## CuAuCo (P3m1)
DFT (r2SCAN) results
net magnetic moment: 0.0 μB/atom

## TiVO4 (Pmn21)
DFT (PBE) results
net magnetic moment: 0.2 μB/atom

## VMo2S6, sheet, on the lattice of VSn2S6
revPBE results
net magnetic moment: 0.1 μB/atom

## FeGeSi (Cmmm)
optB86b-vdW results
net magnetic moment: 0.3 μB/atom

## VZrSe4, sheet, +2.4% biaxial strain in its plane
revPBE results
net magnetic moment: 0.2 μB/atom

## BiGaMn6 (P-6m2), uniaxial strain ∥ [0001]: +0.8%
DFT (PBE) results
net magnetic moment: 1.3 μB/atom

## Ga4Mn (Im-3m)
MS2 results
net magnetic moment: 0.0 μB/atom

## AlVO3 (Pm-3m)
DFT (LDA) results
net magnetic moment: 0.4 μB/atom

## Cd3Pr (R-3m), +2% biaxial strain in the (0001) plane
DFT (PBE) results
net magnetic moment: 0.0 μB/atom

## triiron tetraoxide (Fe3O4) (Fd-3m)
DFT (LDA) results
remark: not the ground state
net magnetic moment: 0.9 μB/atom
experimental value: saturation moment per atom 0.586 μB (inverse spinel, low temperature)

## Cu8EuSi4 (I4/m)
PBE+U results
net magnetic moment: 0.5 μB/atom

## gadolinium titanate (Gd2Ti2O7) (Fd-3m)
PBE+U results
net magnetic moment: 1.3 μB/atom

## TiKOTe (Pmm2)
DFT (PBE) results
net magnetic moment: 0.3 μB/atom

## TaFeSr2O6 (P4/mmm)
hybrid DFT (HSE06) results
net magnetic moment: 0.5 μB/atom

## VHfSe4 (Cmmm), uniaxially strained by +3% along [100], zero transverse strain
DFT (PBEsol) results
net magnetic moment: 0.2 μB/atom

## terbium monoarsenide (TbAs) (Fm-3m), biaxially strained by -2.25% in the (001) plane
DFT (PBE) results
net magnetic moment: 3.0 μB/atom